Simulation summary

Q: What does GAM give for orthorhombic Sr$_2$AuSb (Amm2) (remark: doubtful: it relaxed to a cell whose proportions differ from the given one's by over 8%)?
A: The elastic Debye temperature is 147.9 K.

Task: estimate the RS-DDH result for Pb3SnO6 (R-3) (+2% uniaxial strain along [11-20], other dimensions held).
Answer: computed band gap 1.7 eV